First-principles data

* V3O2F4 (space group No. 60): r²SCAN+rVV10 cell volume per atom 11.1 Å³/atom
* Pt2FeGa (space group No. 139): r2SCAN meta-GGA cell volume per atom 14.2 Å³/atom
* LaPt4Pb12 (space group Im-3): DFT-LDA net magnetization 0.00 μB per atom
* K2HAsO4 (space group No. 4): r2SCAN meta-GGA density 2.80 g/cc, formation energy ΔEcp relative to the most competing phases -12 meV per atom, cohesive energy 3.98 eV atom⁻¹
* Rb2LiAlH6 (space group P-3m1): HSE06 hybrid DFT calculated Eg (direct) 3.71 eV
* AcNbO4 (space group No. 36): PBE0 formation energy from the elements -3.27 eV atom⁻¹
* Sc7Zr6B16 (space group No. 166): r2SCAN meta-GGA cell volume per atom 12.6 Å³/atom
* NaBa2CuO4 (space group No. 139): r2SCAN meta-GGA net magnetization 0.00 μB per atom
* Cs2RbHgF5 (space group No. 38): r2SCAN meta-GGA net magnetization 0.00 μB per atom
* BaCo2O4 (space group No. 12): r²SCAN+U formation energy from the elements -1.72 eV atom⁻¹
* Na2FeS2 (space group No. 72): r2SCAN meta-GGA density 2.71 g/cc, formation energy ΔEcp relative to the most competing phases -4 meV per atom, cohesive energy 3.60 eV atom⁻¹
* CuCr2Se3Cl (space group R-3m): r²SCAN+rVV10 formation energy from the elements -0.80 eV atom⁻¹